DFT results

Formula, System, Method, Remark, Reaction energy [eV]
"a Si dangling bond (backed by one Ge, one O and one Si) near the interface of HfO2/SiO2 on Si0.75Ge0.25(001) strained to Si", "0.6 Å into the Si0.75Ge0.25 from interface 1, the upper (001) face of Si0.75Ge0.25 against SiO2, total charge 0, reaction: Si• + H2S → Si-SH + H", HSE06, "one path at one site in one model; the released atom ends up bonded, not free; an end point may not be fully relaxed; the path dips below its end; not checked against measurements", 0.02
"dangling bond on an As atom bonded to two Ga and one Al, close to the interface of As-terminated GaAs(001) with Al₂O₃", "1.0 Å into the GaAs from interface 2, the lower As-terminated (001) face of GaAs against Al2O3, total charge 0, reaction: As• + H2O → As-OH + H", r2SCAN+rVV10, "one path at one site in one model; the released atom ends up bonded, not free; an end point may not be fully relaxed; the path dips below its start; the reactants have a lower arrangement; the products have a lower arrangement; not checked against measurements", 1.05
N(Si)2(Ga) dangling-bond defect near the interfaces of Si₃N₄ with the polar faces of GaN, "1.3 Å into the amorphous Si3N4 from interface 1, the Ga face, (0001), of GaN against Si3N4, total charge 0, reaction: N-H + H′2 → N-H′ + HH′", r2SCAN, one path at one site in one model; an end point may not be fully relaxed; the path dips below its end; not checked against measurements, 0.00
an O vacancy near the interface of orthorhombic Hf0.5Zr0.5O2(100) on amorphous Al2O3, "0.0 Å into the amorphous Al2O3 from interface 1, total charge 0, reaction: among the atoms of the O vacancy + H2, a step that breaks Al-H and Al-H and forms Zr-H and Hf-H", HISS, one path at one site in one model; the products have a lower arrangement; not checked against measurements, 0.12
"near-interface Si dangling bond backed by three Si, Al₂O₃ on Si(001)", "0.9 Å into the Si from interface 1, the upper (001) face of Si against Al2O3, total charge 0, reaction: Si-H + H′2 → Si-H′ + HH′", r2SCAN, one path at one site in one model; the same calculation in HSE06 missed its lab check, 0.00
regular As-As bond near the Al₂O₃/As-terminated In₀.₅Ga₀.₅As(001) interface, "1.2 Å into the In0.5Ga0.5As from interface 1, the upper As-terminated (001) face of In0.5Ga0.5As against Al2O3, total charge +1, reaction: among the atoms of As-H-As, a step that breaks As-As and As-H and forms As-As, O-H and Al-O", HSE06, one path at one site in one model; the products have a lower arrangement; not checked against measurements, 2.02
regular network Al-O bond near the interface of a-InGaZnO₄ with an a-Al₂O₃ overlayer, "0.3 Å into the amorphous InGaZnO4 from interface 1, total charge 0, reaction: among the atoms of Al-O + H2, a step that breaks In-O, Zn-O, Zn-O and H-H and forms Zn-O, Zn-H, Zn-O and O-H", r2SCAN+rVV10, one path at one site in one model; not checked against measurements, 0.86
C dangling bond (three Si back bonds) near the interface of SiO₂ with the polar faces of 4H-SiC, "0.8 Å into the 4H-SiC from interface 2, the C face, (000-1), of 4H-SiC against SiO2, total charge 0, reaction: among the atoms of C• + HCl, a step that breaks Cl-H and forms Si-Cl and O-H", RPBE, one path at one site in one model; not checked against measurements, 1.45
Si DB with Si_2O backbonding near the SiO₂/Si(001) interface, "1.2 Å into the Si from interface 1, total charge 0, reaction: Si• + H2O → Si-OH + H", RPBE, "one path at one site in one model; the released atom ends up bonded, not free; an end point may not be fully relaxed; the path dips below its start; not checked against measurements", -0.69
Si_3≡Si• centre near the interface of SiO₂ on Si₀.₇₅Ge₀.₂₅(001) strained to Si, "0.8 Å into the Si0.75Ge0.25 from interface 2, total charge 0, reaction: Si-H → bare Si + H in a nearby bond", HSE06, one path at one site in one model; the products have a lower arrangement; this method missed its lab check, 1.91
N dangling bond (backed by three Ga) near the interface of Al2O3 on GaN(0001), "1.1 Å into the GaN from interface 2, the N face, (000-1), of GaN against Al2O3, total charge 0, reaction: N• + H2 → N-H + H", r2SCAN+rVV10, "one path at one site in one model; the start was held apart, and is no minimum; the released atom ends up bonded, not free; not checked against measurements", -0.77
vacant O site near the interface of the HfO₂/SiO₂ stack on the (001) face of Si, "0.3 Å into the Si from interface 1, the upper (001) face of Si against SiO2, total charge 0, reaction: among the atoms of Si-Si + HCl, a step that breaks Si-Si, Hf-Cl and O-H and forms Si-H, Si-Cl and Si-H", r2SCAN, one path at one site in one model; an end point may not be fully relaxed; the path dips below its end; not checked against measurements, 1.05
dangling bond of N3≡Ga• type near the GaN(0001)/HfO₂ interface, "0.7 Å into the GaN from interface 1, the Ga face, (0001), of GaN against HfO2, total charge 0, reaction: Ga• + H2 → Ga-H + H", HISS, "one path at one site in one model; the end was held apart, and is no minimum; the released atom ends up bonded, not free; not checked against measurements", 0.81
O vacancy near the interface of monoclinic HfO₂(001) on amorphous SiO₂, "0.6 Å into the amorphous SiO2 from interface 1, total charge 0, reaction: the O vacancy + H2 → 2 H on its cations", r2SCAN, one path at one site in one model; not checked against measurements, -1.49
regular network Hf-O bond near the interface of a-In₃GaZn₂O₈ with an a-HfO₂ overlayer, "1.7 Å into the amorphous HfO2 from interface 1, total charge 0, reaction: among the atoms of Hf-O + H2, a step that breaks Zn-O and H-H and forms In-H, Zn-O and O-H", HSE06, one path at one site in one model; not checked against measurements, -0.23
a Si dangling bond (backed by two N and one O) near the interface of Si2N2O on Si(001), "3.5 Å into the amorphous Si2N2O from interface 1, total charge 0, reaction: Si• + HCl → Si-Cl + H", HISS, one path at one site in one model; an end point may not be fully relaxed; the path dips below its start; the products have a lower arrangement; not checked against measurements, 0.09
host-network oxygen near the interface of a-In₃GaZn₂O₈ covered by a-Al₂O₃, "6.8 Å into the amorphous In3GaZn2O8 from interface 1, total charge +1, reaction: O-H → H on another O, sought towards the channel's middle", r2SCAN, one path at one site in one model; the start is hardly a minimum; the products have a lower arrangement; not checked against measurements, -0.13
•Ga≡N3 defect near the interface of SiO₂ on polar-face GaN, "0.7 Å into the GaN from interface 1, the Ga face, (0001), of GaN against SiO2, total charge 0, reaction: Ga-H + H′2 → Ga-H′ + HH′", r2SCAN+rVV10, one path at one site in one model; an end point may not be fully relaxed; the path dips below its end; not checked against measurements, -0.44
O-vacancy defect near the interface between Si₄O₅N₂ and Si(001), "0.3 Å into the amorphous Si4O5N2 from interface 1, total charge 0, reaction: Si-Si + H2O → Si-OH + H-Si", HISS, one path at one site in one model; an end point may not be fully relaxed; the path dips below its start; the path dips below its end; not checked against measurements, -0.49
an O vacancy near the interface of amorphous SiO2 on amorphous InGaZnO4, "1.6 Å into the amorphous SiO2 from interface 1, total charge +2, reaction: H in the O vacancy + H on a nearby anion → the vacancy + H2", r2SCAN, one path at one site in one model; an end point may not be fully relaxed; may include a change elsewhere in the stack; the path dips below its start; not checked against measurements, 0.85
"near-interface Ge dangling bond backed by three Ge, GeO₂ on Ge(001)", "1.5 Å into the Ge from interface 2, total charge 0, reaction: Ge• + HF → Ge-F + H", HSE06, "one path at one site in one model; the released atom ends up bonded, not free; the reactants have a lower arrangement; not checked against measurements", 0.63
O-vacancy defect near the interface of an amorphous HfO₂ film on amorphous InGaZnO₄, "6.3 Å into the amorphous InGaZnO4 from interface 1, total charge +2, reaction: H in the O vacancy + H on a nearby anion → the vacancy + H2", HISS, "one path at one site in one model; the end was held apart, and is no minimum; the H2 is bound to the site; not checked against measurements", 1.59
O-vacancy defect near the interface between Al₂O₃ and Ge(001), "0.4 Å into the amorphous Al2O3 from interface 1, the upper (001) face of Ge against Al2O3, total charge 0, reaction: among the atoms of the O vacancy + H2, a step that breaks Ge-H, Ge-H and Al-O and forms Ge-H, Ge-H, Ge-O, O-Al, Al-O and Al-H", HSE06, one path at one site in one model; not checked against measurements, 0.56
a regular Al-O bond near the interface of amorphous ZrO2 on amorphous Al2O3, "1.0 Å into the amorphous Al2O3 from interface 1, total charge 0, reaction: among the atoms of Al-O + HF, a step that breaks Zr-F, Zr-F, O-Al, O-H and Al-O and forms O-H, Al-F and Al-F", HISS, one path at one site in one model; an end point may not be fully relaxed; not checked against measurements, -0.27
N(Ga)2(Al) dangling-bond defect near the interfaces of Si₃N₄ with the polar faces of Al₀.₂₅Ga₀.₇₅N, "1.0 Å into the Al0.25Ga0.75N from interface 2, the N face, (000-1), of Al0.25Ga0.75N against Si3N4, total charge 0, reaction: N-H + H′2 → N-H′ + HH′", HSE06, one path at one site in one model; an end point may not be fully relaxed; the path dips below its end; not checked against measurements, 0.00
regular network Zn-O bond near the interface of a-InGa₃Zn₂O₈ with an a-Al₂O₃ overlayer, "0.5 Å into the amorphous InGa3Zn2O8 from interface 2, total charge 0, reaction: among the atoms of Zn-O + H2O, a step that breaks O-Al, Al-O and O-H and forms In-O, O-Al and O-H", HSE06, one path at one site in one model; not checked against measurements, 0.25
O vacancy near the interface of amorphous Al₂O₃ on bixbyite In₂O₃(001), "0.1 Å into the bixbyite In2O3 from interface 2, total charge 0, reaction: the O vacancy + H2 → 2 H on its cations", HISS, one path at one site in one model; may include a change elsewhere in the stack; not checked against measurements, -0.58
a Si dangling bond (backed by three Si) near the interface of HfO2 on Si(001), "0.6 Å into the Si from interface 1, the upper (001) face of Si against HfO2, total charge +1, reaction: among the atoms of Si-H + H on an anion, a step that breaks Si-H and O-H and forms Si-H and O-H", HSE06, one path at one site in one model; the reactants have a lower arrangement; the end differs between HSE06 and r2SCAN; this method missed its lab check, 0.00
N-vacancy defect near the interface between Si₃N₄ and Si(001), "3.7 Å into the amorphous Si3N4 from interface 1, total charge +1, reaction: the N vacancy + H2 → 2 H on its cations", r2SCAN, one path at one site in one model; not checked against measurements, -0.80